- dimerized silicon (100)-(2×1) whose dimers each carry one hydrogen atom and one NH₂ group, the latter always on the same side of the row, reaction N-H* + BCl3 → N-BCl2* + HCl (first ligand exchange), simulation box cross-sectional area: 1.18 nm2: RPBE//r2SCAN+rVV10 (remark: not checked against measurements) adsorption energy prior to reaction (negative values indicate binding) -0.15 eV, reaction energy from separated reactants to separated products -0.01 eV, E(adsorbed products before desorption) − E(separated reactants) -0.20 eV, desorption energy of the gas-phase product 0.19 eV
- α-cristobalite SiO2(101) with 4.9 single silanols per nm², reaction Hf-O-H* + SiH(NMe2)3 → Hf-O-SiH(NMe2)2* + HNMe2 (next cycle's ligand exchange; following O-H* + HfCl4 → O-HfCl3* + HCl and then O-HfCl3* + H2O → O-HfCl2(OH)* + HCl and then O-HfCl2(OH)* + H2O → O-HfCl(OH)2* + HCl and then O-HfCl(OH)2* + H2O → O-Hf(OH)3* + HCl; the grafted Hf is bonded to one O and one OH of the surface), 1.63 nm² cell: ωB97M-V//r2SCAN+rVV10 (remark: not checked against measurements) adsorption energy prior to reaction, negative for binding -1.11 eV, reaction energy from separated reactants to separated products -1.22 eV, reaction energy for the lowest-energy site found, between separated reactants and separated products -1.46 eV, energy of reaction from isolated reactants to adsorbed products, before any product desorbs -1.78 eV, desorption energy of the gaseous product 0.56 eV